zirconium nickel arsenide ZrNi<sub>2</sub>As<sub>2</sub> (space group I4/mmm)
functional: DFT (PBEsol)
lowest zone-center optical phonon frequency (negative if imaginary): 113.9 cm^-1
R(589 nm): 53.20 %
n at 589 nm: 2.934
extinction coefficient at 589 nm: 3.098
n at 193 nm: 1.798
extinction coefficient at 193 nm: 2.217